{"compound": "Gd,Nb-codoped polar orthorhombic ZrO2 (Pca2₁) with 6.25% Gd and 6.25% Nb on the cation sites", "system": "fully relaxed, single Zr28Gd2Nb2O64 SQS", "method": "DFT-r2SCAN", "remark": "not checked against measurements", "a lattice parameter [Å]": 5.298, "b-axis lattice constant [Å]": 5.087, "c-axis lattice constant [Å]": 5.112}